Simulation summary

Q: What does rev-vdW-DF2 give for the reaction cyclo[C(CHCH2)CCHCHCH]* + O* → cyclo[C(CHCH2)CCCHCH]* + OH* on Ru(10-15) (remark: the barrier may be too low, as DFT didn't follow the whole path)?
A: The C-H distance in the transition state (breaking bond) is 1.51 Å, the H-O distance in the transition state (forming bond) is 1.15 Å, the magnitude of the transition state's imaginary frequency (rigid slab) is 932 cm-1, the net Bader charge on the adsorbate in the transition state is -1.62 e and the zero-point correction to the forward barrier is -0.15 eV.